Computed values

optB86b-vdW run on rhombohedral InAsTe3 [R3m] finished: E_exf = 25.5 meV/Å^2
optB86b-vdW run on rhombohedral Ge2Se3 [R-3m] finished: E_exf = 27.3 meV/Å^2, ionisation energy of a free-standing layer = 5.26 eV, 2D magnetization M2D of a freestanding layer = 0 μB per nm², theoretical band gap shift of the free-standing single layer relative to the bulk = 0.00 eV, vacuum-level shift from one side of a freestanding layer to the other = 0.00 eV
r²SCAN+rVV10 run on rhombohedral arsenic finished: E_exf = 16.0 meV/Å^2
r²SCAN+rVV10 run on monoclinic ZnVP2S6 [C2] finished: E_exf = 17.2 meV/Å^2
vdW-DF-cx run on Bi2Al2Te5 [P-3m1] finished: E_exf = 22.7 meV/Å^2